DFT results

Mg2NiIrAl [I4mm] by DFT (r2SCAN) -> magnetic moment 0.00 Bohr magnetons per atom
Cs4Li4CrMo3O16 [P-43m] by r²SCAN+rVV10 -> magnetic moment 0.00 Bohr magnetons per atom
TaGaB [Cmcm], (010)-oriented surface by DFT (r2SCAN) -> γ_surf 1.15 J/m^2
Nb3Fe3Al2 [R-3m] by DFT (r2SCAN) -> ρ 7.09 g/cc, signed distance to the hull of all other phases (positive above) 36 meV atom⁻¹, E_coh 5.28 eV atom⁻¹, Fermi-level density of states 0.83 per eV per atom
Ti2Pd5 [C2/c], (010)-oriented surface by DFT (r2SCAN) -> γ_surf 1.70 J/m^2
BaIrSi [P4/nmm] by DFT (PBEsol) -> ρ 7.38 g/cc, signed distance to the hull of all other phases (positive above) -38 meV atom⁻¹, Fermi-level density of states 0.62 per eV per atom
GdHO [F-43m] by DFT (r2SCAN) -> magnetic moment 0.00 Bohr magnetons per atom
GaAlO2 [R-3m] by DFT (r2SCAN) -> modulus of rigidity 133 GPa, Young's modulus of elasticity 320 GPa